## Ti2CdC (space group P63/mmc)
DFT (r2SCAN) results
median-to-maximum ratio of the plasma frequencies along the three principal axes: 1
solar absorptance of a flat surface: 48 %
luminous transmittance in daylight (200 nm film): 0.00 %
quasi-static Q_LSPR (−ε1/ε2) at 555 nm: 0.00
R at 555 nm: 40 %
ΔR between polarizations at 555 nm: 4 points

## Ca2NiTeO6 (space group P21/c), (010) surface
r²SCAN+U results
surface formation energy: 1.37 J m⁻²

## ZnMg₂Te₃ (space group Cc)
r²SCANh results
cell volume per atom: 31.9 Å³ per atom

## Al₃AsSe₃ (space group Cm)
DFT (r2SCAN) results
cell volume per atom: 24.6 Å³ per atom